crystal  space group  case  functional  remark  result
plutonium disilicide  P6/mmm, #191  -  HSE06  not the ground state  electronic density of states near the Fermi level (within about 0.2 eV) 0.317 states/eV per atom; spin polarization near the Fermi level 30.14 %; maximum site-projected spin moment 5.153 Bohr magnetons
Ti3Ga  I4/mmm  +3% biaxial strain in the (001) plane  WC  -  electronic density of states near the Fermi level (within about 0.2 eV) 1.057 states/eV per atom; average band velocity magnitude at EF 2.253 10⁵ m/s
CuAl  Pm-3m, #221  in the NiAl lattice  rSCAN  -  electronic density of states near the Fermi level (within about 0.2 eV) 0.254 states/eV per atom; average band velocity magnitude at EF 9.012 10⁵ m/s
Hg7Cu  Cmmm, #65  -  r2SCAN  -  electronic density of states near the Fermi level (within about 0.2 eV) 0.328 states/eV per atom
LaCoZn3  Pm-3m, #221  -  r2SCAN  -  electronic density of states near the Fermi level (within about 0.2 eV) 0.636 states/eV per atom; spin polarization near the Fermi level -2.88 %; maximum site-projected spin moment 1.098 Bohr magnetons
lutetium dicarbide  C2/c, #15  -  PBEsol  -  electronic density of states near the Fermi level (within about 0.2 eV) 0.244 states/eV per atom; G_Hill 52.16 GPa; aggregate Young's modulus Y (VRH) 135.8 GPa; Poisson's ratio from the Hill-averaged bulk and shear moduli 0.302; longitudinal sound speed in the polycrystalline material 4.556 km/s; shear sound speed (polycrystalline) 2.427 km/s
ScYAsSb  R3m, #160  -  r2SCAN  -  electronic density of states near the Fermi level (within about 0.2 eV) 0.132 states/eV per atom; G_Hill 47.41 GPa; aggregate Young's modulus Y (VRH) 117.6 GPa; C11 132.5 GPa; C12 39.45 GPa; C13 52.47 GPa
Nb4Mo  I4/m, #87  -  r2SCAN  -  electronic density of states near the Fermi level (within about 0.2 eV) 1.120 states/eV per atom
Sb3Se4  R-3m  -  HSE12  -  electronic density of states near the Fermi level (within about 0.2 eV) 0.315 states/eV per atom
AuAg  P21/m, #11  -  PBEsol+SOC  -  electronic density of states near the Fermi level (within about 0.2 eV) 0.265 states/eV per atom
In4AuSb5  R-3m, #166  -  r2SCAN+rVV10+SOC  doubtful  electronic density of states near the Fermi level (within about 0.2 eV) 0.475 states/eV per atom
MoAl3  P63/mmc, #194  -  TM  -  electronic density of states near the Fermi level (within about 0.2 eV) 0.704 states/eV per atom
NbSn2Se6  C2/m, #12  pressurized to 0.5 GPa  rVV10  -  electronic density of states near the Fermi level (within about 0.2 eV) 0.249 states/eV per atom
Ca3Au2AgTl3  P-62m, #189  -  r2SCAN  doubtful  electronic density of states near the Fermi level (within about 0.2 eV) 0.516 states/eV per atom
DyAgCu4  F-43m, #216  in the UAgCu4 lattice  HSE06  doubtful: the run may have ended in a false, metastable or unconverged electronic or spin state  electronic density of states near the Fermi level (within about 0.2 eV) 0.678 states/eV per atom; spin polarization near the Fermi level -24.70 %; maximum site-projected spin moment 4.527 Bohr magnetons
RePd5  Cmmm, #65  -  r2SCAN  -  electronic density of states near the Fermi level (within about 0.2 eV) 0.862 states/eV per atom
Ni3CuAl6  P3m1  +0.75% shear strain between [1-100] and [0001]  r2SCAN  -  electronic density of states near the Fermi level (within about 0.2 eV) 0.223 states/eV per atom; elastic strain energy 0.232 meV atom⁻¹; σ_shear 0.720 GPa
AgHgF5  C2/m, #12  in the CuHgF5 lattice  SCAN+rVV10  -  electronic density of states near the Fermi level (within about 0.2 eV) 0.502 states/eV per atom
NiAs-type IrSn  P63/mmc, #194  (11-20) biaxial strain, ε = -0.75%  r2SCAN  -  electronic density of states near the Fermi level (within about 0.2 eV) 0.378 states/eV per atom; average band velocity magnitude at EF 8.099 10⁵ m/s; elastic strain energy 1.822 meV atom⁻¹; average of the two in-plane principal stresses (tension taken as positive) -1.861 GPa
TaPt2  Fd-3m, #227  -  r2SCAN  -  electronic density of states near the Fermi level (within about 0.2 eV) 0.978 states/eV per atom
MgRhZn2O6  R3  at 5 GPa  LDA  -  electronic density of states near the Fermi level (within about 0.2 eV) 0.693 states/eV per atom
Pt3CuGe6  R-3m, #166  -  PBEsol  -  electronic density of states near the Fermi level (within about 0.2 eV) 0.335 states/eV per atom
TiIn7  Fm-3m, #225  -  HSEsol  -  electronic density of states near the Fermi level (within about 0.2 eV) 0.589 states/eV per atom
VMoNi8  P4/m  -  TM  -  electronic density of states near the Fermi level (within about 0.2 eV) 1.175 states/eV per atom